Calculated properties

- Hf1 N2 Zn1 [No. 122]: DFT (LDA) (remark: doubtful) mh* (harmonic average over directions) 1.418 m₀
- Al1 N2 Y1 [No. 12]: DFT-PBEsol mh* (harmonic average over directions) 0.956 m₀, Hill-averaged shear modulus GH 59.91 GPa, VRH Young's modulus 155.7 GPa, Poisson's ratio (Hill) 0.299, longitudinal sound velocity vl (polycrystalline) 6.941 km/s
- Cd1 Hg2 S5 Zn2 [No. 44]: DFT (LDA) (remark: doubtful: the gap is so narrow that the bands may be inverted) mh* (harmonic average over directions) 0.122 m₀
- Ga2B2AsP3 [Pm]: r²SCAN-L mh* (harmonic average over directions) 0.340 m₀
- Au3 Nb1 S3 Te1 [No. 160]: revTPSS mh* (harmonic average over directions) 0.481 m₀
- Al1 As5 B2 Ga2 [No. 160]: TASK mh* (harmonic average over directions) 0.194 m₀
- Ba1 O3 Sb1 [No. 148]: HISS mh* (harmonic average over directions) 0.578 m₀
- As3 Li1 O8 [No. 12]: DFT-r2SCAN (remark: doubtful) mh* (harmonic average over directions) 2.886 m₀
- Cl1 Fr2 I4 Nb1 Se1 [No. 107]: DFT-r2SCAN (remark: doubtful) mh* (harmonic average over directions) 0.865 m₀
- Ca1 O3 Sr2 [No. 164]: DFT-PBEsol mh* (harmonic average over directions) 0.807 m₀, Hill-averaged shear modulus GH 63.86 GPa, VRH Young's modulus 157.8 GPa, single-crystal elastic constant C11 179.8 GPa, single-crystal elastic constant C12 57.58 GPa
- Cs1 O1 [No. 71]: BLYP mh* (harmonic average over directions) 2.079 m₀
- CsK3Zn2Se4 [Cm]: BLYP (remark: doubtful) mh* (harmonic average over directions) 1.593 m₀
- Br1 Ca2 H2 I1 [No. 99]: DFT-PBEsol mh* (harmonic average over directions) 0.637 m₀, Hill-averaged shear modulus GH 15.61 GPa, VRH Young's modulus 37.28 GPa, single-crystal elastic constant C11 80.67 GPa, single-crystal elastic constant C12 11.04 GPa
- Mg3 Pb1 Se4 [No. 121]: rMS-RPBEl mh* (harmonic average over directions) 0.984 m₀
- RbLiTe [P-6m2]: LMBJ (remark: doubtful) mh* (harmonic average over directions) 1.008 m₀
- Au1 Ga1 Li1 Y1 [No. 216]: DFT-PBEsol mh* (harmonic average over directions) 0.290 m₀, Hill-averaged shear modulus GH 39.17 GPa, VRH Young's modulus 102.3 GPa, single-crystal elastic constant C11 121.3 GPa, single-crystal elastic constant C12 71.28 GPa